Computed values

Calculations on RbMoSbO6 (space group Ima2) with HSE yield a bulk modulus in HSE06 of 63 GPa, a shear modulus in HSE06 of 38 GPa and a Young's modulus in HSE06 of 94 GPa.

With HSE, we obtain for Si8C8H3 (space group P63) a bulk modulus in HSE06 of 152 GPa, a shear modulus in HSE06 of 126 GPa and a Young's modulus in HSE06 of 297 GPa.

Calculations on IrSi$_{3}$As$_{3}$ (space group #8) with HSE yield a bulk modulus in HSE06 of 128 GPa, a shear modulus in HSE06 of 86 GPa and a Young's modulus in HSE06 of 211 GPa.